DFT results

At the LAK on r2SCAN geometries level, a Ga atom (with a share of the trapped electrons; neighbours O at 1.89, 1.93 and 1.96 Å; nearest metal In at 2.77 Å; 1.69 Å from the defect) at an O vacancy holding one H (charge -1; as H on metal; the missing O was bonded to 3 In and 1 Ga; nearest metals Ga at 1.7 Å, In at 1.8 Å, In at 2.5 Å, Ga at 3.6 Å and Ga at 3.7 Å) in a-InGaO (In:Ga = 1:1) (remark: such values missed their lab check; a learned potential made the glass; metals trap two of the electrons, and in HSE06 such forms are almost never as stable as charge +1) shows a quadrupole coupling C_Q of ⁷¹Ga of -28.1 MHz and a field-gradient asymmetry η of 0.11.
At the ωB97M-V//PBE0-D3(BJ) level, the gas-phase reaction GaH3(PMe3) → GaH3 + PMe3 (remark: this method missed its lab check) shows a bond dissociation enthalpy at 298 K of 93.0 kJ/mol, a Gibbs energy of reaction at 298 K and 1 bar of 53 kJ/mol, a Gibbs energy of reaction at 500 K and 1 bar of 24 kJ/mol and a Gibbs energy of reaction at 700 K and 1 bar of -4 kJ/mol.
According to DFT-r2SCAN, an O atom (bonded to 2 Ga and 1 Zn; 2.77 Å from the defect) at interstitial H (charge -1; as H on metal; nearest metals In at 1.7 Å, Zn at 2.8 Å, In at 3.1 Å, Ga at 3.2 Å and Ga at 3.2 Å) in amorphous 3:2:1 indium-gallium-zinc oxide (remark: not checked against measurements; a learned potential made the glass; usually not the lowest form at this charge; without the cell's charged background, about 0.2 eV higher per unit of positive charge; with the core hole its sign may differ) has an initial-state O 1s binding-energy shift (relative to its element's mean in the defect-free film) of 0.16 eV and an initial-state O 1s binding-energy shift (relative to the same atom without the defect) of 0.00 eV.
At the DD-RSH-CAM level, Ti on Hf's site in HfZrO4 in P21 (an ordered alloy) (remark: less sure for a partly filled d or f shell; the carriers may be the host's own; a charge may not be stable; this method missed its lab check) shows a transition level above valence band (+2/0) of 1.69 eV and a transition level below conduction band (+2/0) of 5.05 eV.
According to PBE0-D3(BJ)//ωB97X-D3(BJ), the gas-phase dissociative ionization e⁻ + Mo(NtBu)Cl2 → Mo(NtBu)Cl + Cl⁺ + 2 e⁻ (remark: not checked against measurements) has a thermochemical threshold energy at 0 K of 17.17 eV.
According to RPBE on r2SCAN+rVV10 geometries, single Na atom on free-standing monolayer 1H-WSe2 with a single W vacancy (remark: not checked against measurements; a trap on the path costs more to leave; from below, a trap on the path costs more to leave; leaving the opening costs more) has a barrier to pass through the sheet from where it lands (from above) of 1.12 eV and a barrier to pass through the sheet from where it lands (from below) of 1.12 eV.
At the RPBE level, V_Si on the Si/Y-terminated (001) surface of CrB-type YSi (ideal bulk-truncated surface) (remark: not checked against measurements; this ideal face wouldn't be stable in equilibrium) shows an effective formation energy (against the bulk, stoichiometric crystal at 300 °C) of 0.93 eV.
At the DFT-r2SCAN level, Zn-for-Si substitution at the (011) twin boundary of C54-TiSi2 (0.88 solute atoms nm⁻², cell setting with a shortest and c longest) shows a shortest Zn-Si distance of 2.34 Å, a shortest Zn-Ti distance of 2.54 Å, a Bader charge of the Zn solute of -0.23 e and an expansion normal to the boundary, relative to the clean one of 0.02 Å.
At the DFT-r2SCAN level, the Σ37 (743)[-111] symmetric tilt grain boundary in diamond-cubic Si (remark: not checked against measurements; may depend on the cell's size) shows a work of separation of 2.44 J/m².
According to DFT-r2SCAN, an O_N-H_i pair in wurtzite AlN (charge 0, Cs symmetry, local vibrational mode: the 3rd highest of 3) has a harmonic wavenumber of 1292 cm-1 and a harmonic wavenumber (D in place of the defect's H) of 955 cm-1.
According to vdW-DF2, XeF2 adsorbate on the Ti-terminated face of bare TiN(111) (coverage 1.08 per nm², reacted: split into Xe (on Ti) and 2 × F (on Ti), 2 Xe-F bonds opened) (remark: the same calculation in r2SCAN+rVV10 missed its lab check) has a reactive adsorption energy from the gas (negative if exothermic) of -9.73 eV.
At the LAK + Boltzmann transport with a constant mean free path level, C15 Be2Nb (structure optimized with r2SCAN) (remark: not checked against measurements) shows a transverse orbital magnetoresistance Δρ/ρ (averaged over three axes, with field times mean free path at 100 T nm) of 1.4 %, a transverse orbital magnetoresistance Δρ/ρ (averaged over three axes, with field times mean free path at 1000 T nm) of 54 %, a longitudinal orbital magnetoresistance Δρ/ρ (averaged over three axes, with field times mean free path at 100 T nm) of 0.90 % and a longitudinal orbital magnetoresistance Δρ/ρ (averaged over three axes, with field times mean free path at 1000 T nm) of 20 %.
At the HSE06 on r2SCAN geometries level, a Zn atom (bonded to 4 O at 1.88 to 2.17 Å) in amorphous 1:1:2 indium-gallium-zinc oxide (sample 3, generated by quenching, no defect introduced) (remark: such values missed their lab check; a learned potential made the glass) shows a quadrupole coupling C_Q of ⁶⁷Zn of 31.1 MHz.
At the HSE06 on r2SCAN geometries level, an O atom (bonded to 1 In and 2 Ga at 1.86 to 2.17 Å) in low-density amorphous InGaZnO4 (5.53 g/cm³) (sample 2, generated by quenching, no defect introduced) (remark: such values missed their lab check; a learned potential made the glass) shows a quadrupole coupling C_Q of ¹⁷O of 3.70 MHz.
According to transition-state theory on r2SCAN+rVV10, the reaction O-Hf(NEtMe)3* → O-Hf(NEtMe)(NMeCHMe)* + HNEtMe (hydrogen transfer between ligands; following O-H* + Hf(NEtMe)4 → O-Hf(NEtMe)3* + HNEtMe; the grafted Hf is bonded to two O of the surface) on hydroxylated monoclinic HfO2(-111), with 2.3 terminal OH and 2.3 bridging OH per nm² (1.31 nm² cell) (remark: not checked against measurements; the products lie above the transition state) has a log10 of the rate constant of crossing the barrier in s⁻¹ (from the start of the path, 100 °C) of -6.9, a log10 of the rate constant of crossing the barrier in s⁻¹ (from the start of the path, 200 °C) of -2.7, a log10 of the rate constant of crossing the barrier in s⁻¹ (from the start of the path, 300 °C) of 0.1 and a log10 of the rate constant of crossing the barrier in s⁻¹ (from the start of the path, 400 °C) of 2.0.
According to PBEsol (partly with r2SCAN force constants) + T-matrix and Boltzmann transport, the point defect H_As in zinc-blende AsIn (net charge +2, off-centre H in the optimised geometry, akin to an interstitial with an adjacent vacancy, scattering by mobile carriers omitted) (remark: the same calculation in r2SCAN missed its lab check on dopants that give free carriers; the defect's scattering is probably a little low; the host's gap nearly or wholly closes in this functional) has a lattice thermal conductivity at 300 K (1e17 defects/cm³) of 20.7 W/(m K), a lattice thermal conductivity at 300 K (1e18 defects/cm³) of 19.6 W/(m K), a lattice thermal conductivity at 300 K (1e19 defects/cm³) of 14.7 W/(m K), a lattice thermal conductivity at 300 K (1e20 defects/cm³) of 7.35 W/(m K) and a lattice thermal conductivity at 300 K (1e21 defects/cm³) of 2.85 W/(m K).